DFT results

YZn4In (Cmmm); DFT (PBEsol); heat of formation -0.26 eV atom⁻¹
Ba2Y2Sn2O (I4/mmm); LAK (remark: doubtful: it includes the strain energy of another functional's geometry); heat of formation -1.46 eV atom⁻¹
InAl2GaAs2P2 (Cm); DFT (PBEsol); heat of formation -0.36 eV atom⁻¹
Hf2TaWC4 (C2/m); LAK (remark: doubtful: it includes the strain energy of another functional's geometry); heat of formation -0.69 eV atom⁻¹
SrPbV2O8 (P-3); DFT (PBEsol); heat of formation -2.19 eV atom⁻¹
Ir4Rh4Zn4Al3Ga (P-42m); r2SCAN meta-GGA; heat of formation -0.71 eV atom⁻¹
Hf3InO (Cmcm); r2SCAN meta-GGA; heat of formation -1.21 eV atom⁻¹
CdRu2P (Cmcm); MACE-MPA-0 (machine-learned potential) (remark: doubtful: it relaxed to a cell whose proportions differ from the given one's by over 8%); heat of formation -0.29 eV atom⁻¹
Sc6Zn6SnPb2 (C2/m); r2SCAN meta-GGA; heat of formation -0.44 eV atom⁻¹
HfMoVS6 (P312); r²SCAN+rVV10 (remark: doubtful: it includes the strain energy of another functional's geometry); heat of formation -1.19 eV atom⁻¹
Fe2PtNi9 (Cmmm); MACE-MPA-0 (machine-learned potential); heat of formation -0.07 eV atom⁻¹
SrPtH4 (Immm); HSE06 hybrid DFT; heat of formation -0.62 eV atom⁻¹